Simulation summary

Compound & System & Functional & Remark & Isotropic ¹¹⁹Sn hyperfine coupling a [MHz] & Axial ¹¹⁹Sn hyperfine coupling b (A∥ = a + 2b) [MHz] \\
\hline
rutile tin(IV) oxide & tin-site cadmium, charge +1, spin 3/2, about C1 symmetry, nucleus: Sn with 6 O at 2.05 to 2.07 Å, 3.77 Å from the atom with the most spin, mean of 2 alike & r2SCAN on HSE06 geometries & the isotropic part lacks core polarization & 47.4 & -0.95 \\